At the r2SCAN + T-matrix and Boltzmann transport level, an iron interstitial in wurtzite GaN [P63mc, No. 186] (charge +1, 3 unpaired electrons, no free-carrier scattering, 1e20 defects/cm³, averaged over directions) (remark: this method missed its lab check on dopants that give free carriers; the defect's scattering is probably a little low; leaves out scattering by the defect's spin or reorientation) shows a kL (T = 300 K, boundary scattering length 20 nm) of 14.6 W/(m·K), a kL (T = 300 K, boundary scattering length 100 nm) of 29.7 W/(m·K) and a kL (T = 300 K, boundary scattering length 1000 nm) of 55.8 W/(m·K).
At the LAK on r2SCAN geometries level, an O atom (bonded to 3 Ga; 2.49 Å from the defect) at interstitial H (charge -1; as a hydroxyl; nearest metals Ga at 2.3 Å, Ga at 2.6 Å, In at 2.7 Å, Ga at 2.8 Å and Ga at 3.1 Å) in indium gallium oxide (amorphous, 1 In per 5 Ga) (remark: such values missed their lab check; a learned potential made the glass; metals trap two of the electrons, and in HSE06 such forms are almost never as stable as charge +1; the sign means little, as η is near 1) shows a ¹⁷O quadrupole coupling C_Q (eQV_zz/h) of 5.12 MHz.
At the RPBE//rev-vdW-DF2 level, Ru(hfac)2(CO)2 adsorbed on Ru(0001) precovered with 23.9 B per nm² (1.59 nm² cell, hfac: hexafluoroacetylacetonate) (remark: the same calculation in rev-vdW-DF2 missed its lab check on clean surfaces; the search may have missed a lower arrangement of the layer; the clean surface was searched harder than the layer) shows a ΔΔE_ads vs. clean surface (positive = weaker binding) of -0.44 eV.
According to harmonic transition-state theory on RPBE//rev-vdW-DF2, the splitting of surface-bound TiF3 into surface-bound TiF2 and one fluorine adatom on the silicon/titanium-terminated (131) face of C54 TiSi2 (a-axis shortest, c-axis longest) has a log₁₀ of the forward rate constant kf (s⁻¹) at 200 °C of 1.6, a log₁₀ of the forward rate constant kf (s⁻¹) at 300 °C of 3.6, a log₁₀ of the forward rate constant kf (s⁻¹) at 400 °C of 4.9 and a log10(k_rev/s⁻¹) at 300 °C, per site at unit coverages of 3.9.
According to rev-vdW-DF2//r2SCAN+rVV10, the etch step *Ga + *OH + HBr(g) → *Ga-Br + H2O(g) (HBr turning OH into H2O; once the site has reacted with 1 HBr) on bare (010) surface of β-Ga2O3 (1.37 nm² cell) (remark: not checked against measurements; a barrierless path may exist; a higher saddle may lie on the way; includes a rearrangement after desorption; the barrier may be largely the molecule's release from another site; the surface is metastable, as it has a lower form) has an overall Ea (max. rise from any state to a later one, incl. desorption) of 1.16 eV.
According to rev-vdW-DF2, the band of the Si-O stretch of OH bonded to Si (mixed with the bend of OH bonded to Si; motion of the slab's own bonds; 9 modes per cell) at the reacting site before the step O-H* + Si(nPr)(OMe)3 → O-Si(nPr)(OMe)2* + MeOH on SiO2(101) (α-cristobalite, 4.9 single silanols/nm²) (1.6 nm² cell) (remark: such values missed their lab check in r2SCAN+rVV10) has an intensity-weighted average harmonic wavenumber of 899 cm^-1.
According to transition-state theory with Eckart tunneling on ωB97M-V//ωB97X-D3(BJ), the gas-phase oxidative addition Ir(hfac)(CO)2 + Si2H6 -> Ir(SiH3)2(hfac)(CO)2 (hfac = hexafluoroacetylacetonate) (hfac: hexafluoroacetylacetonate) (remark: this method missed its lab check on rates; may be far slower at low pressure) has a log10 of the fraction of collisions leading to reaction at 100 °C (high-pressure limit) of -15.8, a log10 of the fraction of collisions leading to reaction at 200 °C (high-pressure limit) of -13.6, a log10 of the fraction of collisions leading to reaction at 300 °C (high-pressure limit) of -12.2 and a log10 of the fraction of collisions leading to reaction at 400 °C (high-pressure limit) of -11.2.
According to binary-encounter-Bethe (BEB) theory on Hartree-Fock orbitals with an ωB97M-V threshold, gaseous Ni(Me-amd)2 (name: bis(N,N'-dimethylacetamidinato)nickel) (remark: not checked against measurements; its ionization threshold is unsure) has a Maxwellian-averaged ionization rate coefficient at an electron temperature of 2 eV of 1.3e-15 m³/s, a Maxwellian-averaged ionization rate coefficient at an electron temperature of 3 eV of 7.2e-15 m³/s, a Maxwellian-averaged ionization rate coefficient at an electron temperature of 5 eV of 3.9e-14 m³/s and a Maxwellian-averaged ionization rate coefficient at an electron temperature of 10 eV of 2e-13 m³/s.